Simulation summary

Calculations on monoclinic IrMnLi2O6 (C2) with r²SCAN+U yield a hole mass (along b) of 2.1 m_e and a hole mass (along a) of 3.2 m_e.

With r2SCAN, we obtain for hexagonal Ga4Cu6Y (P-6m2) an interband ε2 (0.5 eV) of 105, an interband ε2 (0.75 eV) of 59, an interband ε2 (1 eV) of 30, an interband ε2 (1.25 eV) of 31, an interband ε2 (1.5 eV) of 22 and an interband ε2 (2 eV) of 17.

Calculations on Zn4Ta2O9 (P-1) with r2SCAN yield an elastic constant (C24) of 20.8 GPa, an elastic constant (C25) of 10.7 GPa, an elastic constant (C26) of -16.1 GPa, an elastic constant (C34) of 2.2 GPa, an elastic constant (C35) of 9.8 GPa and an elastic constant (C36) of -5.7 GPa.

Calculations on rhombohedral Rb6PoO6 (R-3) with r2SCAN yield an electrons per atom (filled shells, Rb 4p) of 6.0, a band centre from the valence band top (filled shells, Rb 4p) of -10.27 eV, an electrons per atom (filled shells, Po 6p) of 1.4, a band centre from the valence band top (filled shells, Po 6p) of -3.61 eV, an electrons per atom (filled shells, O 2p) of 5.2 and a band centre from the valence band top (filled shells, O 2p) of -0.98 eV.

With r2SCAN, we obtain for TaCoZn2 (P4mm) an interband ε2 (0.5 eV) of 29, an interband ε2 (0.75 eV) of 41, an interband ε2 (1 eV) of 40, an interband ε2 (1.25 eV) of 31, an interband ε2 (1.5 eV) of 24 and an interband ε2 (2 eV) of 22.

Calculations on cubic Ir4NaP12 (Im-3) with r2SCAN yield a states at Fermi level with spin-orbit coupling of 0.45 per eV per atom and a cohesive energy with spin-orbit coupling of 4.66 eV/atom.

Calculations on orthorhombic Ga2Pt3Pd3 (Pmmm) with r2SCAN yield a volume of 14.8 Å³ per atom.

Calculations on monoclinic ReLi3H8 (Cm) with r²SCAN shifted to the HSE06 gap yield an onset of direct absorption at 1 per μm of 4.31 eV, a computed onset above band gap of 0.90 eV, an onset of direct absorption at 10 per μm of 5.45 eV, a direct absorption at 589 nm of 0.00 per μm and an efficiency of an ideal solar cell 0.5 μm thick by direct absorption of 0.2 %.